[r2SCAN with HSE06 band edges] TaAl₃/diamond(001) contact (remark: this method failed its lab check): n-type Schottky barrier = 4.20 eV, p-type Schottky barrier = 1.10 eV
[DFT (r2SCAN)] Te in place of Si at the interface of TiSi(010) on Si(110), 1.59×10¹⁴ per cm² (remark: an idealized interface; this method failed its lab check): Φ_Bn = 0.17 eV, barrier height for hole injection from the contact = 0.61 eV
[r2SCAN+rVV10] CaMoO₄(001) (I4₁/a)/Gd₃NbO₇(010) (Cmcm) interface: interfacial work of separation = 0.90 J/m^2, closest atomic contact across the interface = 2.16 angstrom, dipole-induced potential shift at the interface = -0.39 eV
[r2SCAN+rVV10] bixbyite-structured In₂O₃(110) covered by Ir(111) (remark: this method failed a lab check: a work of adhesion's change between two substrates): interfacial work of separation = 1.75 J/m^2, work of adhesion W_ad (at most 2γ_metal) = 1.75 J/m^2, contact angle θ = 113 degrees
[r2SCAN with HSE06 band edges] Zr₂Pd/O-terminated diamond(110) contact (remark: this method failed its lab check): n-type Schottky barrier = 2.80 eV, p-type Schottky barrier = 2.49 eV
[r2SCAN+rVV10] CuAlSe₂(110) (I-42d)/Ga₂AsP(112) (P-4m2) [zincblende (110)] interface, coincidence cell 2: interfacial work of separation = 1.45 J/m^2, minimum atom–atom separation across the interface = 2.21 angstrom, dipole-induced energy shift at the interface = 0.10 eV
[r2SCAN+rVV10] Pm-3m VRh3(100) on I-42d MgGeAs2(001) (remark: this method failed a lab check: work of separation): interfacial work of separation = 3.14 J/m^2
[r2SCAN with HSE06's opening] amorphous-SiO₂/mostly crystalline HfO₂ interface with an oxide layer of Ca and Ra in a 75:25 ratio (remark: a learned potential made the glass): calculated E_g(slab) = 4.704 eV